DFT results

[PBE0-D3(BJ)//ωB97X-D3(BJ)] gas-phase dissociation ScCl3(NHMe2) → ScCl2(NHMe2) + Cl (remark: not checked against measurements): bond strength (BDE, 0 K) = 5.31 eV
[PBE0-D3(BJ)//ωB97X-D3(BJ)] reaction FeH2(CO)2(g) → FeH2(CO)(g) + CO(g) (remark: not checked against measurements; a ground state's spin is unsure): bond strength (BDE, 0 K) = 1.55 eV
[PBE0-D3(BJ)//ωB97X-D3(BJ)] gas-phase bond fission of WF2Cl yielding WF2 + Cl (remark: not checked against measurements; a ground state's spin is unsure): bond strength (BDE, 0 K) = 4.22 eV
[ωB97M-V//ωB97X-D3(BJ)] gas-phase dissociation FeCp(OH) → Fe(OH) + Cp (remark: not checked against measurements; a ground state's spin is unsure): bond strength (BDE, 0 K) = 3.73 eV
[ωB97M-V//ωB97X-D3(BJ)] gas-phase dissociation phenol → OPh + H (remark: not checked against measurements): bond strength (BDE, 0 K) = 3.67 eV
[ωB97M-V//ωB97X-D3(BJ)] HfBr → Hf + Br (gas phase) (remark: not checked against measurements; includes a large, rough spin-orbit shift; an atom's spin-orbit lowering may be too small): bond strength (BDE, 0 K) = 4.26 eV
[B2GP-PLYP-D3(BJ)//ωB97X-D3(BJ)] gas-phase bond fission of InF2I yielding InF2 + I (remark: not checked against measurements): bond strength (BDE, 0 K) = 2.62 eV
[r2SCAN-D4//ωB97X-D3(BJ)] the gas-phase dissociation LaCl2(SMe) → LaCl(SMe) + Cl (remark: not checked against measurements): bond strength (BDE, 0 K) = 5.31 eV
[ωB97M-V//ωB97X-D3(BJ)] gas-phase bond fission of TaF5(AsH3) yielding TaF4(AsH3) + F (remark: not checked against measurements): bond strength (BDE, 0 K) = 6.13 eV
[B2GP-PLYP-D3(BJ)//ωB97X-D3(BJ)] gas-phase dissociation Ir(C5Me5)(CO)2 → Ir(C5Me5)(CO) + CO (remark: not checked against measurements; a ground state's spin is unsure): bond strength (BDE, 0 K) = 3.15 eV
[PBE0-D3(BJ)//ωB97X-D3(BJ)] reaction W(CO)4(g) → W(CO)3(g) + CO(g) (remark: not checked against measurements): bond strength (BDE, 0 K) = 2.04 eV
[r2SCAN-D4//ωB97X-D3(BJ)] gas-phase dissociation SbH2(NEtMe) → SbH2 + NEtMe (remark: not checked against measurements): bond strength (BDE, 0 K) = 1.76 eV
[r2SCAN-D4//ωB97X-D3(BJ)] gas-phase bond fission of NbO(NH2)2 yielding Nb(NH2)2 + O (remark: not checked against measurements): bond strength (BDE, 0 K) = 7.91 eV
[PBE0-D3(BJ)//ωB97X-D3(BJ)] gas-phase bond fission of SiClBrI2 yielding SiClBrI + I (remark: not checked against measurements): bond strength (BDE, 0 K) = 2.91 eV
[r2SCAN-D4//ωB97X-D3(BJ)] the gas-phase dissociation WF5Cl → WF4Cl + F (remark: not checked against measurements): bond strength (BDE, 0 K) = 5.05 eV
[r2SCAN-D4//ωB97X-D3(BJ)] the gas-phase dissociation GeMe2 → GeMe + CH3 (remark: not checked against measurements; a structure keeps a stray imaginary mode): bond strength (BDE, 0 K) = 2.53 eV
[PBE0-D3(BJ)//ωB97X-D3(BJ)] the gas-phase dissociation TaF4(OtBu) → TaF3(OtBu) + F (remark: not checked against measurements): bond strength (BDE, 0 K) = 5.95 eV
[PBE0-D3(BJ)//ωB97X-D3(BJ)] gas-phase bond fission of IrCl2 yielding IrCl + Cl (remark: not checked against measurements): bond strength (BDE, 0 K) = 4.02 eV
[B2GP-PLYP-D3(BJ)//ωB97X-D3(BJ)] reaction FeCl2(CO)4(g) → FeCl2(CO)3(g) + CO(g) (remark: not checked against measurements; a ground state's spin is unsure): bond strength (BDE, 0 K) = 0.81 eV
[r2SCAN-D4//ωB97X-D3(BJ)] the gas-phase dissociation Mg(tBu)Cl → MgCl + tBu (remark: not checked against measurements): bond strength (BDE, 0 K) = 1.68 eV
[CCSD(T)//ωB97X-D3(BJ)] the gas-phase dissociation CH2I2 → CH2I + I (remark: not checked against measurements): bond strength (BDE, 0 K) = 2.11 eV
[r2SCAN-D4//ωB97X-D3(BJ)] the gas-phase dissociation AlH(tBu) → AlH + tBu (remark: not checked against measurements): bond strength (BDE, 0 K) = 1.47 eV
[B2GP-PLYP-D3(BJ)//ωB97X-D3(BJ)] gas-phase dissociation Hf(OEt)2 → Hf(OEt) + OEt (remark: not checked against measurements; a structure keeps a stray imaginary mode): bond strength (BDE, 0 K) = 5.29 eV
[PBE0-D3(BJ)//ωB97X-D3(BJ)] gas-phase bond fission of RhCl(CO) yielding Rh(CO) + Cl (remark: not checked against measurements; a ground state's spin is unsure): bond strength (BDE, 0 K) = 3.40 eV